{"compound": "InGaZnO4 (amorphous, low density, 4.75 g/cm³)", "system": "Ga atom (bonded to 4 O; 3.96 Å from the defect) at an O vacancy holding one H (charge -1; as H on metal; the missing O was bonded to 2 In and 1 Ga; nearest metals Ga at 1.7 Å, In at 2.6 Å, Ga at 3.2 Å, Zn at 3.3 Å and In at 3.5 Å)", "method": "LAK on r2SCAN geometries", "remark": "such values missed their lab check; a learned potential made the glass; it may ionize in a larger cell; metals trap two of the electrons, and in HSE06 such forms are almost never as stable as charge +1", "quadrupole coupling C_Q of ⁷¹Ga [MHz]": 20.3}